[r2SCAN] InNaS2 (space group #33): lowest antisite pair formation energy = 1.71 eV